Formula & Space group & Case & expt. & Method & Work function [eV] \\
\hline
monoclinic TaS$_3$ & P2$_1$/m & (10$\bar{3}$)-oriented surface & - & r2SCAN+rVV10 & 4.98 \\
hexagonal Ag$_3$As$_2$O$_6$ & P6$_3$/mcm & (11$\bar{2}$1)-oriented surface & - & r2SCAN meta-GGA & 4.87 \\
trigonal Zr$_2$PO$_2$ & P$\bar{3}$m1 & (01$\bar{1}$1)-oriented surface & - & r2SCAN meta-GGA & 3.13 \\
hexagonal Hf$_4$SiN$_3$ & P6$_3$/mmc & (10$\bar{1}$2)-oriented surface & - & r2SCAN meta-GGA & 3.36 \\
SrZr2CN2 & P-3m1 & (0001) surface & - & r2SCAN meta-GGA & 2.50 \\
hexagonal ZrTaC$_2$ & P6$_3$/mmc & (10$\bar{1}$4)-oriented surface & - & r2SCAN meta-GGA & 3.56 \\
hexagonal La$_2$Th & P6/mmm & (10$\bar{1}$0)-oriented surface & - & r2SCAN+rVV10 & 2.98 \\
trigonal Mn$_2$Co$_3$Ge & P$\bar{3}$m1 & (11$\bar{2}$0)-oriented surface & - & r2SCAN meta-GGA & 4.49 \\
tetragonal La$_3$V$_2$N$_6$ & I4/mmm & (001)-oriented surface & - & r2SCAN meta-GGA & 1.84 \\
Au2TbCa3As4 (10-17) surface & R-3m & - & - & r2SCAN meta-GGA & 4.08 \\
Y2RuIr & P4/mmm & (101) surface & - & r2SCAN meta-GGA & 3.04 \\
MnP-type RhSb & - & (001)-oriented surface & - & r2SCAN meta-GGA & 4.69 \\
orthorhombic Nb$_3$B$_4$ & Immm & (017)-oriented surface & Nb3B4 (Immm): work function = 3.89 eV (298 K) & r2SCAN meta-GGA & 4.06 \\
tetragonal TiSb$_2$ & I4/mcm & (112)-oriented surface & - & r2SCAN+rVV10 & 4.51 \\
Co5SiB2 & I4/mcm & (102) surface & - & r2SCAN meta-GGA & 4.86 \\
orthorhombic Ho$_2$Pt & Pnma & (001)-oriented surface & - & DFT (PBEsol) & 2.95 \\